First-principles data

GGA-PBE gives AlIn2YN4 (I-4m2, #119) (in the unit cell of YSc2AlN4) a nearest-neighbor distance averaged over all atoms of 2.140 angstrom and an average of the 6 shortest interatomic distances from the In site of 2.317 angstrom.
GGA-PBEsol gives orthorhombic CsPbCl3 (Pnma) (on the lattice of CsPbBr3) a nearest-neighbor distance averaged over all atoms of 2.994 angstrom and a d_avg (Cl site to first-shell neighbours) of 2.931 angstrom.
DFT-LDA predicts that a sheet of HfZrSe10 (+1% biaxial strain in its plane) has a nearest-neighbor distance averaged over all atoms of 2.537 angstrom, a distance between the outermost atomic planes of 5.007 angstrom, a shortest Hf–neighbor distance in the first coordination shell of 2.681 angstrom and a maximum first-shell Hf–neighbour separation r_max of 2.712 angstrom.
GGA-PBE predicts that RuCu (Pm-3m, #221) (in the unit cell of TiRu) has a nearest-neighbor distance averaged over all atoms of 2.668 angstrom and an average of the 8 shortest interatomic distances from the Cu site of 2.668 angstrom.
GGA-PBEsol predicts that Pt3Pd3FeMn (P2/m, #10) (in the unit cell of MnFePd3Ni3) has a nearest-neighbor distance averaged over all atoms of 2.583 angstrom and an average of the 12 shortest interatomic distances from the Pt site of 2.607 angstrom.
GGA-PBE gives CuGe3Te4 (Cmmm, #65) (uniaxially strained by +1.6% along [001], zero transverse strain) a nearest-neighbor distance averaged over all atoms of 2.900 angstrom, a shortest Ge–neighbor distance in the first coordination shell of 2.937 angstrom and a maximum first-shell Ge–neighbour separation r_max of 3.028 angstrom.
DFT-LDA predicts that RhIr3O8 (Cmmm) (+2% biaxial strain in the (001) plane, other dimensions held) has a nearest-neighbor distance averaged over all atoms of 1.973 angstrom, a shortest O–neighbor distance in the first coordination shell of 1.966 angstrom and a maximum first-shell O–neighbour separation r_max of 2.000 angstrom.
GGA-PBEsol gives a sheet of CuSn3O4 (+3% uniaxial strain in its plane, at right angles to a shortest lattice vector) a nearest-neighbor distance averaged over all atoms of 2.053 angstrom, a distance between the outermost atomic planes of 2.347 angstrom, a shortest Cu–neighbor distance in the first coordination shell of 1.937 angstrom, a maximum first-shell Cu–neighbour separation r_max of 1.937 angstrom and an in-plane transverse strain of -0.314 %.
GGA-PBEsol gives K2Sn2Se5 (C2/c) (+2% biaxial strain in the (010) plane, other dimensions held) a nearest-neighbor distance averaged over all atoms of 2.741 angstrom, a shortest K–neighbor distance in the first coordination shell of 3.303 angstrom and a maximum first-shell K–neighbour separation r_max of 4.244 angstrom.
r²SCAN gives ordered Sn0.2Ge0.1Si0.7 (R3m, #160) ((0001) biaxial strain, ε∥ = +3%, ε⊥ = 0) a nearest-neighbor distance averaged over all atoms of 2.433 angstrom, a shortest Ge–neighbor distance in the first coordination shell of 2.506 angstrom and a maximum first-shell Ge–neighbour separation r_max of 2.677 angstrom.
PBE+D3(BJ) predicts that a 2D slab of WIn6SSe4 has a nearest-neighbor distance averaged over all atoms of 2.618 angstrom, a unit cell dimension a of 3.634 angstrom, a cell parameter along the b axis of 11.66 angstrom and an average of the 3 shortest interatomic distances from the W site of 2.642 angstrom.
GGA-PBEsol predicts that Heusler SnMnNi2 ((111) biaxial strain, ε∥ = -2.25%, ε⊥ = 0) has a nearest-neighbor distance averaged over all atoms of 2.527 angstrom, a shortest Mn–neighbor distance in the first coordination shell of 2.524 angstrom and a maximum first-shell Mn–neighbour separation r_max of 2.600 angstrom.
GGA-PBE predicts that AgNa (Fd-3m, #227) (in the unit cell of NaIn) has a nearest-neighbor distance averaged over all atoms of 3.233 angstrom and an average of the 8 shortest interatomic distances from the Ag site of 3.233 angstrom.
rev-vdW-DF2 gives MnBiTe3 (C2/m) (+3% shear strain between [001] and [010]) a nearest-neighbor distance averaged over all atoms of 2.757 angstrom, a shortest Bi–neighbor distance in the first coordination shell of 3.065 angstrom and a maximum first-shell Bi–neighbour separation r_max of 3.105 angstrom.
PBE+D3(BJ) gives ordered Hg0.5Cd0.5Te (R3m, #160) (in the unit cell of PbCdTe2) a nearest-neighbor distance averaged over all atoms of 2.734 angstrom and an average of the 4 shortest interatomic distances from the Hg site of 2.888 angstrom.
GGA-PBEsol predicts that a 2D slab of Cs2Se has a nearest-neighbor distance averaged over all atoms of 3.471 angstrom, a distance between the outermost atomic planes of 3.036 angstrom, a unit cell dimension a of 5.406 angstrom and an average of the 6 shortest interatomic distances from the Se site of 3.471 angstrom.
GGA-PBEsol predicts that PtNi (P4/mmm, #123) (in the unit cell of NiFe) has a nearest-neighbor distance averaged over all atoms of 2.468 angstrom and an average of the 12 shortest interatomic distances from the Pt site of 2.478 angstrom.
GGA-PBE predicts that Ru2NbVN4 (Cm) (+2.4% biaxial strain in the (001) plane, other dimensions held) has a nearest-neighbor distance averaged over all atoms of 2.070 angstrom, a shortest Ru–neighbor distance in the first coordination shell of 2.036 angstrom and a maximum first-shell Ru–neighbour separation r_max of 2.411 angstrom.
GGA-PBEsol gives Sn2Zr3Ca3C2 (P-4m2, #115) (in the unit cell of Sr3Zr3Sn2C2) a nearest-neighbor distance averaged over all atoms of 2.576 angstrom and an average of the 2 shortest interatomic distances from the Ca site of 2.489 angstrom.
GGA-PBEsol predicts that BiLaO3 (R3c, #161) (uniaxially strained by +2% along [0001], zero transverse strain) has a nearest-neighbor distance averaged over all atoms of 2.290 angstrom, a shortest La–neighbor distance in the first coordination shell of 2.373 angstrom and a maximum first-shell La–neighbour separation r_max of 2.493 angstrom.
GGA-PBEsol predicts that Li2Ag (P6/mmm) (on the lattice of Li2Pd) has a nearest-neighbor distance averaged over all atoms of 2.502 angstrom and an average of the 14 shortest interatomic distances from the Ag site of 2.749 angstrom.
GGA-PBEsol gives a 2D slab of BiSbS3 a nearest-neighbor distance averaged over all atoms of 2.659 angstrom, a distance between the outermost atomic planes of 6.538 angstrom, a unit cell dimension a of 3.924 angstrom, a cell parameter along the b axis of 6.866 angstrom and a d_avg (S site to first-shell neighbours) of 2.806 angstrom.
GGA-PBEsol predicts that ScN (P6_3mc, #186) (in the unit cell of InN) has a nearest-neighbor distance averaged over all atoms of 2.147 angstrom and an average of the 4 shortest interatomic distances from the Sc site of 2.160 angstrom.
GGA-PBEsol predicts that Mo2WSi6 (C222, #21) ((010) biaxial strain, ε∥ = +1%, ε⊥ = 0) has a nearest-neighbor distance averaged over all atoms of 2.574 angstrom, a shortest Si–neighbor distance in the first coordination shell of 2.563 angstrom and a maximum first-shell Si–neighbour separation r_max of 2.691 angstrom.
GGA-PBE gives Ru2TaTi (P4/mmm, #123) (uniaxially strained by +2% along [001], zero transverse strain) a nearest-neighbor distance averaged over all atoms of 2.709 angstrom, a shortest Ru–neighbor distance in the first coordination shell of 2.692 angstrom and a maximum first-shell Ru–neighbour separation r_max of 3.331 angstrom.
GGA-PBEsol gives a 2D slab of VSe2 a nearest-neighbor distance averaged over all atoms of 2.476 angstrom, a distance between the outermost atomic planes of 3.193 angstrom, a unit cell dimension a of 3.277 angstrom and an average of the 6 shortest interatomic distances from the V site of 2.476 angstrom.
r²SCAN gives Ta3CN2 (C2/m, #12) (uniaxially strained by +1% along [100], zero transverse strain) a nearest-neighbor distance averaged over all atoms of 2.181 angstrom.
GGA-PBE gives TaHfIn2Si2 (P-3m1, #164) (in the unit cell of In2HfZrSi2) a nearest-neighbor distance averaged over all atoms of 2.808 angstrom and an average of the 14 shortest interatomic distances from the Ta site of 3.077 angstrom.
GGA-PBEsol gives VNbN2 (P321) (on the lattice of TaNbN2) a nearest-neighbor distance averaged over all atoms of 2.042 angstrom and a d_avg (V site to first-shell neighbours) of 2.122 angstrom.
rev-vdW-DF2 predicts that SnZnO2 (P4/nmm, #129) has a nearest-neighbor distance averaged over all atoms of 2.079 angstrom, a unit cell dimension a of 3.885 angstrom and an average of the 4 shortest interatomic distances from the Zn site of 2.020 angstrom.
r2SCAN+D3(BJ) predicts that MoWS3Se (Cm, #8) (+6.75% [001]/[010] shear strain) has a nearest-neighbor distance averaged over all atoms of 2.398 angstrom, a shortest Mo–neighbor distance in the first coordination shell of 2.374 angstrom and a maximum first-shell Mo–neighbour separation r_max of 2.528 angstrom.
rev-vdW-DF2 gives MoZr3Se4Te4 (P3m1, #156) (in the unit cell of W3MoSe4Te4) a nearest-neighbor distance averaged over all atoms of 2.722 angstrom and an average of the 6 shortest interatomic distances from the Zr site of 2.781 angstrom.